InGaZnO₄ with an amorphous structure, O atom (bonded to 3 Ga at 1.85 to 1.91 Å), sample 1, generated by quenching, no defect introduced
functional: LAK on r2SCAN geometries
remark: such values missed their lab check; a learned potential made the glass
C_Q(¹⁷O): 5.06 MHz